DFT (PBEsol) predicts that a neutral Sn monovacancy (V_{Sn}) (next to 4 S and 2 Te) in SnHfS2Te2 in Cm (vs. pure elements, 36 atoms/cell) (remark: doubtful: a reported test of magnetic order or of stability may not show what is said of it) has a formation enthalpy of 1.9 eV.
DFT (PBEsol) predicts that the neutral Sc self-interstitial (Sc_{i}) in scandium rhodium phosphide Sc2Rh5P2 in P4/mmm (vs. pure elements, 36 atoms/cell) has a formation enthalpy of 3.3 eV.
r2SCAN meta-GGA predicts that a neutral Nb-on-Ta antisite defect (Nb_{Ta}) in intermetallic TaNbIn in I4mm (vs. pure elements, 27 atoms/cell) has a formation enthalpy of -0.2 eV.
OFR2 gives neutral B in an interstitial position (B_{i}) in intermetallic Pt7Cu2 in P-31m (in the platinum-rich limit, using a cell of 27 atoms) (remark: doubtful: it includes the strain energy of another functional's geometry) a formation enthalpy of -0.2 eV.
DFT (PBEsol) predicts that a neutral O monovacancy (V_{O}) in barium bismuth oxide Ba7Bi3O2 in I4/mmm (vs. pure elements, 24 atoms/cell) has a formation enthalpy of 6.3 eV.
DFT (PBEsol) gives a neutral Nb-on-Ti antisite defect (Nb_{Ti}) (site 1 of 3) in zirconium titanium niobium nitride ZrTi3NbN5 in R3m (vs. pure elements, 40 atoms/cell) (remark: doubtful: the cells may differ in a second way, such as a distortion that only some of them made, so their differences needn't come from the stated change) a formation enthalpy of 1.4 eV.
r2SCAN+D3(BJ)-ATM gives a neutral vanadium-on-Sb antisite defect in SbVO4 in I4_1md (vs. pure elements, 24 atoms/cell) (remark: doubtful: it includes the strain energy of another functional's geometry) a formation enthalpy of -2.9 eV.
DFT (PBEsol) predicts that a neutral Si monovacancy (V_{Si}) in barium silicide BaSi in Pnma (in the silicon-rich limit, using a cell of 32 atoms) has a formation enthalpy of 1.7 eV.